First-principles data

GaAl<sub>3</sub>As<sub>3</sub>Bi (R3m, #160), (11-20) facet, slab thickness = 4.1 Å; DFT-HSE06; ionization energy 5.67 eV